Calculated properties

[r2SCAN] amorphous In-Zn oxide (In:Zn = 1:2), Zn atom (bonded to 5 O; 3.60 Å from the defect) at interstitial H (charge -1; as a hydroxyl; nearest metals Zn at 2.4 Å, Zn at 2.5 Å, In at 2.9 Å, Zn at 3.0 Å and In at 3.1 Å) (remark: not checked against measurements; a learned potential made the glass; it may ionize in a larger cell; metals trap two of the electrons, and in HSE06 such forms are almost never as stable as charge +1; includes a lasting rearrangement of the glass; without the cell's charged background, about 0.2 eV higher per unit of positive charge; with the core hole its sign may differ): initial-state Zn 1s core-level shift (CLS) from the mean Zn binding energy in the defect-free film = -0.55 eV, Zn 1s binding energy shift in the initial-state approximation, relative to the same atom without the defect = -0.02 eV